HSEsol run on Mg₂Zn₂STe₃ (space group Pmm2, no. 25) finished: theoretical band gap = 1.93 eV
DFT (PBEsol) run on LaRhF₆ (space group R3̄, no. 148) finished: theoretical band gap = 1.94 eV
MS1 run on Mg2CdZn3O6 (space group P3m1) finished: theoretical band gap = 1.67 eV
HSE06 hybrid DFT run on YAlN2 (space group P2/m) finished: theoretical band gap = 1.85 eV
optB88-vdW+U run on Ba₂SrMn₂O₈ (space group R3̄m, no. 166), +1.5% (0001) biaxial strain finished: theoretical band gap = 1.93 eV
HSE06 hybrid DFT run on Lu₂NS (space group P6₃/mmc, no. 194) finished: theoretical band gap = 0.00 eV
vdW-DF3-opt1 run on MgHg2Zn3Te6 (space group P3m1), -3.6% uniaxial strain along [0001], other dimensions held finished: theoretical band gap = 0.38 eV
optB86b-vdW run on WPtS₃Se (space group Cm, no. 8) finished: theoretical band gap = 0.00 eV